Task: estimate the vdW-DF2 result for trisilylamine adsorbed on Ir(111), with a quarter layer of O in fcc hollows (2×2) (adsorbed without dissociation, 0.98/nm²) (remark: not checked against measurements; at best metastable, as a reacted form is lower in r2SCAN+rVV10).
Answer: energy of adsorption, negative when adsorption is favorable -0.53 eV

Task: estimate the one-shot HSE06 on r2SCAN+rVV10 orbitals and geometries result for a free-standing (110) slab of cubic (Fm-3m) HfO2 with 5 cation layers (clean surface, symmetry-constrained) (remark: not checked against measurements).
Answer: energy of the parent bulk crystal relative to the bulk monoclinic (P21/c) phase 238.1 meV per cation

Q: What does RPBE//rev-vdW-DF2 give for the elementary step CH3C(CH)CH3* + * → CH3C(C)CH3* + H* on Ru(10-11)?
A: The forward activation barrier from the adsorbed reactant is 0.09 eV.

Q: What does r2SCAN give for an extra Li atom in borophosphosilicate glass with 3 B and 2 P per 14 Si (total charge +1, sample mean over the set of cells) (remark: not checked against measurements; the glass is a bond-switching model)?
A: The overall barrier to travel 10 Å from the most stable position is 1.51 eV.

Q: What does ωB97X-D3(BJ) give for the reactant complex of the gas-phase reaction Al(CH3)3 + Si(OH)(OSiH3)3 → Al(CH3)2(OH) + Si(CH3)(OSiH3)3 (singlet; second reactant: a molecular model of a lone silanol; surface modeled: silica)?
A: The separation of the silicon and carbon atoms between which the reaction forms a bond is 3.54 angstrom and the bond order (Mayer) of the Si–C bond formed on going from reactants to products is 0.04.

Q: What does r2SCAN give for W on Ga's site in zinc-blende GaP (F-43m) (net spin 2 μB at charge +1 and 1 μB at charge 0) (remark: such energies were too low in their lab check)?
A: The vertical photoluminescence energy for electron capture at charge +1 is 0.94 eV, the vertical optical ionization energy, electron to the conduction band, initial charge state 0 is 1.11 eV, the photon energy of vertical emission on hole capture at charge 0, if radiative is 0.74 eV and the vertical photoionization energy for hole emission from charge state +1 is 0.90 eV.

Q: What does PBEsol on rescaled r2SCAN geometries give for an isolated [001] wire in vacuum, 0.48 nm in diameter, of dimolybdenum nitride (Mo2N) (I41/amd) (12-atom Mo8N4 repeat unit) (remark: this method missed its lab check on elements' work functions)?
A: The work function is 3.58 eV.

Q: What does scalar-relativistic r2SCAN give for a pair of neutral Ge and Au atoms in vacuum (lowest-lying state found, measured from the free-atom dissociation limit) (remark: not checked against measurements)?
A: The energy relative to the separated atoms at R = 0.35 Å is 8716.7 eV, the energy relative to the separated atoms at R = 0.4 Å is 5976.7 eV, the energy relative to the separated atoms at R = 0.45 Å is 4222.1 eV, the energy relative to the separated atoms at R = 0.5 Å is 3023.2 eV, the energy relative to the separated atoms at R = 0.6 Å is 1584.5 eV and the energy relative to the separated atoms at R = 0.7 Å is 886.3 eV.

Q: What does optB88-vdW//rev-vdW-DF2 give for Al(CH3CH(CH2)CH3)Cl2(ad) dissociation to Al(CH3CH(CH2)CH3)Cl(ad) + Cl(ad) over Al3Ta(110) (Al termination) (remark: the same calculation in rev-vdW-DF2 missed its lab check)?
A: The forward activation barrier from the adsorbed reactant is 0.51 eV and the ETS − E(gas-phase reactant) is -1.67 eV.

Task: estimate the r2SCAN+rVV10 on rev-vdW-DF2 geometries result for an ordered monolayer of the carboxylic acid C7H6O2 (R-COOH → RCOO* + ½ H2, R = phenyl) on pristine (111) facet of Cu (Γ = 5.21 molecules nm⁻², 2/cell) (remark: not checked against measurements).
Answer: ΔE_rxn per molecule (vs uncoated surface + gas, negative if favourable) -1.13 eV and WF of the uncoated surface 4.97 eV

Task: estimate the RPBE on rescaled r2SCAN geometries result for the Cu_Al + O_i defect complex in aluminum (Al) (Fm-3m) (108-site cell, d_pair = 3.33 Å, 2 host neighbors in common, CN(O–Al) = 4) (remark: not checked against measurements; takes r2SCAN's k-mesh correction, which is too large for this functional; may not be converged with the k-mesh).
Answer: binding energy (positive for attraction) 0.034 eV

Task: estimate the r2SCAN+rVV10 result for a shorted capacitor of tetragonal (P4mm) BaTiO3 (001) between Pt(001) electrodes (17 cation planes thick, ending in BaO, fcc Pt strained to fit the film, abrupt single-domain model, planes counted from the interface that the polarization points away from) (remark: not checked against measurements).
Answer: average cation Bader charge in cation layer 7 1.56 e, average cation Bader charge in cation layer 8 2.28 e, average cation Bader charge in cation layer 9 1.56 e, average cation Bader charge in cation layer 10 2.28 e, average cation Bader charge in cation layer 11 1.56 e and average cation Bader charge in cation layer 12 2.28 e

Q: What does RPBE//r2SCAN+rVV10 give for diethylzinc adsorbed on bare TiN(100) surface (supercell area of 1.16 nm²) (remark: not checked against measurements)?
A: The adsorption energy of the intact molecule, negative when bound is 0.34 eV.

Task: estimate the HSE06 ΔSCF on r2SCAN geometries result for interstitial hydrogen paired with a vacancy on the silicon sublattice (H(i)–V(Si)) in β-silicon nitride (P63/m) (charge -3, atom: N with 2 Si at 1.62 Å, 1.9 Å from the defect) (remark: such values missed their lab check).
Answer: ΔEB(N 1s) relative to the same site in the perfect lattice -4.06 eV and N 1s XPS chemical shift vs. the mean of all nitrogen sites in the defect-free crystal -3.96 eV

Q: What does HSE06 + Boltzmann transport with a constant relaxation time give for cesium rhodium arsenide (CsRh2As2) (I4/mmm) (r²SCAN geometry) (remark: the same calculation in r2SCAN missed its lab check on Hall coefficients for a constant mean free path; so anisotropic that a polycrystal's value can lie far from the mean)?
A: The initial slope dρ_H/dB of the ordinary Hall resistivity for B ∥ a at 295 K (negative if electron-like) is -4.49 ×10⁻¹⁰ m³/C, the RH (ordinary, B → 0, B ∥ c, T = 295 K, negative if electron-like) is -6.83 ×10⁻¹⁰ m³/C and the direction-averaged ordinary low-field Hall coefficient RH at 295 K (negative for electrons) is -5.27 ×10⁻¹⁰ m³/C.

Task: estimate the r2SCAN ΔSCF result for an O atom (neighbours In at 2.05 Å (which has 4 O), Zn at 2.12 Å (4 O), Zn at 2.14 Å (5 O), Zn at 2.19 Å (5 O); 2.74 Å from the defect) at an O vacancy (charge 0; the missing O was bonded to 1 In and 3 Zn; nearest metals In at 1.7 Å, Zn at 1.8 Å, Zn at 1.9 Å, Zn at 2.3 Å and Zn at 3.4 Å) in a-InZnO (In:Zn = 1:3) (remark: not checked against measurements; a learned potential made the glass).
Answer: O 1s core-level binding energy shift relative to the O average in the defect-free film 0.09 eV